Computed values

According to r2SCAN, hexagonal SrPtAs (space group No. 194) has a Sr-site V$_{zz}$ of -2.40 ×10²¹ V/m², an EFG asymmetry parameter η at the Sr site of 0.00, an absolute value of the nuclear quadrupole coupling constant of strontium of 17.7 MHz, a highest ν$_{NQR}$(Sr) of 2.95 MHz, an As-site V$_{zz}$ of -9.71 ×10²¹ V/m² and an EFG asymmetry parameter η at the As site of 0.00.
At the HSE06 level, trigonal NaInThBr$_{6}$ (space group No. 163) shows a theoretical E$_{gap}$ of 3.57 eV.